Calculated properties

crystal, case, method, remark, 0 K thermochemical threshold energy [eV]
gas-phase ion-pair formation e⁻ + HfEtCl2 → HfEtCl⁺ (rearranged) + Cl⁻ + e⁻, -, CCSD(T)//ωB97X-D3(BJ), not checked against measurements, 8.29
gas-phase ion-pair formation e⁻ + PEt3 → PEt2⁻ + C2H5⁺ + e⁻, -, r2SCAN-D4//ωB97X-D3(BJ), not checked against measurements, 10.31
gas-phase dissociative electron attachment e⁻ + BH2(SiMe3) → BH(SiMe3)⁻ + H, -, PBE0-D3(BJ)//ωB97X-D3(BJ), not checked against measurements, 3.17
the gas-phase dissociative ionization e⁻ + GaMe2(OPh) → GaMe2⁺ + OPh + 2 e⁻, -, B2GP-PLYP-D3(BJ)//ωB97X-D3(BJ), not checked against measurements; spin-contaminated, 9.60
gas-phase dissociative electron attachment e⁻ + Pt(MeCp)Me2 → Pt(MeCp)Me + CH3⁻, -, ωB97M-V//ωB97X-D3(BJ), not checked against measurements; a ground state's spin is unsure, 2.53
gas-phase ion-pair formation e⁻ + MeOCH2CH2OMe → CH2OMe⁺ + CH2OMe⁻ (rearranged) + e⁻, "parent molecule: 1,2-dimethoxyethane", PBE0-D3(BJ)//ωB97X-D3(BJ), not checked against measurements, 8.72
gas-phase dissociative ionization e⁻ + BMe2(NSi2H6) → BMe2 + NSi2H6⁺ (rearranged) + 2 e⁻, -, CCSD(T)//ωB97X-D3(BJ), not checked against measurements, 11.59
gas-phase dissociative electron attachment e⁻ + SiMeI2 → SiI2 + CH3⁻, -, PBE0-D3(BJ)//ωB97X-D3(BJ), not checked against measurements, 2.31